DFT results

r2SCAN run on K2TaNbS6 (P4/m), at 6 GPa finished: density of states within about 0.2 eV of the Fermi level = 0.207 states/eV per atom